Calculated properties

## gaseous B(OH2), name: aquaboron
ωB97X-D3(BJ) results
remark: the neutral has a lower form
Hirshfeld charge on the B atom: -0.28 e
Hirshfeld charge on the aqua ligand: 0.29 e
Hirshfeld spin population on the B atom: 0.91
Hirshfeld spin population on the aqua ligand: 0.09

## gaseous B(SH)2⁻, singlet, anion of: bis(sulfanyl)boron
ωB97X-D3(BJ) results
Hirshfeld charge on the B atom: -0.41 e
Hirshfeld charge on each sulfanyl ligand: -0.29 e

## gaseous BH2(AsH3)⁻, singlet, rearranged, anion of: (arsine)dihydridoboron
ωB97X-D3(BJ) results
Hirshfeld charge on the B atom: -0.23 e

## gaseous BCl2(NCO), name: dichloro(isocyanato)borane
ωB97X-D3(BJ) results
Hirshfeld charge on the B atom: 0.22 e
Hirshfeld charge on each Cl atom: -0.06 e
Hirshfeld charge on the isocyanato ligand: -0.11 e

## gaseous B(OH)⁺, doublet, cation of: hydroxoboron
ωB97X-D3(BJ) results
Hirshfeld charge on the B atom: 0.75 e
Hirshfeld charge on the hydroxo ligand: 0.25 e
Hirshfeld spin population on the B atom: 0.98
Hirshfeld spin population on the hydroxo ligand: 0.01

## gaseous BMe2(PH3)⁻, singlet, anion of: dimethyl(phosphine)boron
ωB97X-D3(BJ) results
Hirshfeld charge on the B atom: 0.00 e
Hirshfeld charge on each methyl ligand: -0.19 e
Hirshfeld charge on the phosphine ligand: -0.62 e

## gaseous B(NCO)3⁺, doublet, cation of: tris(isocyanato)borane
ωB97X-D3(BJ) results
Hirshfeld charge on the B atom: 0.39 e
least positive Hirshfeld charge on one isocyanato ligand: 0.06 e
most positive Hirshfeld charge on one isocyanato ligand: 0.30 e
Hirshfeld spin population on the B atom: 0.01
lowest Hirshfeld spin population on one isocyanato ligand: 0.01
highest Hirshfeld spin population on one isocyanato ligand: 0.54

## gaseous BH3(OH2)⁺, doublet, cation of: aquatrihydridoboron
ωB97X-D3(BJ) results
Hirshfeld charge on the B atom: 0.23 e
least positive Hirshfeld charge on one lone H on the central B: -0.01 e
most positive Hirshfeld charge on one lone H on the central B: 0.11 e
Hirshfeld charge on the aqua ligand: 0.56 e
Hirshfeld spin population on the B atom: 0.41
lowest Hirshfeld spin population on one lone H on the central B: 0.02

## gaseous B(GeH3)Cl2⁻, doublet, anion of: dichloro(germyl)borane
ωB97X-D3(BJ) results
Hirshfeld charge on the B atom: -0.19 e
Hirshfeld charge on the germyl ligand: -0.29 e
Hirshfeld charge on each Cl atom: -0.26 e
Hirshfeld spin population on the B atom: 0.60
Hirshfeld spin population on the germyl ligand: 0.17
Hirshfeld spin population on each Cl atom: 0.11

## gaseous B(NCO)3, name: tris(isocyanato)borane
ωB97X-D3(BJ) results
Hirshfeld charge on the B atom: 0.35 e
Hirshfeld charge on each isocyanato ligand: -0.12 e

## gaseous BF(NH2)2, name: diaminofluoroborane
ωB97X-D3(BJ) results
Hirshfeld charge on the B atom: 0.25 e
Hirshfeld charge on the F atom: -0.18 e
Hirshfeld charge on each amido ligand: -0.04 e

## gaseous B(allyl)Cl2, name: (allyl)dichloroborane
ωB97X-D3(BJ) results
Hirshfeld charge on the B atom: 0.18 e
Hirshfeld charge on the allyl ligand: -0.06 e
Hirshfeld charge on each Cl atom: -0.05 e

## gaseous BHBr⁺, singlet, cation of: bromohydridoboron
ωB97X-D3(BJ) results
Hirshfeld charge on the B atom: 0.50 e
Hirshfeld charge on the H atom: 0.08 e
Hirshfeld charge on the Br atom: 0.42 e

## gaseous BFI2⁺, doublet, rearranged, cation of: fluorodiiodoborane
ωB97X-D3(BJ) results
Hirshfeld charge on the B atom: 0.25 e
Hirshfeld charge on the F atom: -0.05 e
Hirshfeld charge on each I atom: 0.40 e
Hirshfeld spin population on the B atom: 0.01
Hirshfeld spin population on the F atom: 0.00
Hirshfeld spin population on each I atom: 0.49

## gaseous B(SiH3)3⁻, doublet, anion of: tris(silyl)borane
ωB97X-D3(BJ) results
Hirshfeld charge on the B atom: -0.33 e
Hirshfeld charge on each silyl ligand: -0.22 e
Hirshfeld spin population on the B atom: 0.52
Hirshfeld spin population on each silyl ligand: 0.16

## gaseous BH2(CO)⁻, singlet, anion of: carbonyldihydridoboron
ωB97X-D3(BJ) results
Hirshfeld charge on the B atom: -0.32 e
Hirshfeld charge on each H atom: -0.12 e
Hirshfeld charge on the carbonyl ligand: -0.44 e